gas-phase reaction SbF3 + H2O → SbF2(OH) + HF by r2SCAN-D4//PBE0-D3(BJ) (remark: not checked against measurements; the saddle lies below the separated products; the barrier from the reactants' complex may be much higher) => enthalpy of activation at 298 K (one step, relative to separated reactants) 15.8 kJ/mol
an intermediate of the gas-phase ligand exchange Ni(CH2CHCH2)Cp + AlCl3 → Ni(CH2CHCH2)Cl + AlCpCl2, singlet, with both the old and the new bonds by ωB97X-D3(BJ) (remark: spin-contaminated) => S − S(separated reactants) at 298 K and 1 bar -174.2 J/(mol K), sum of Hirshfeld charges on the atoms of the first reactant 0.21 e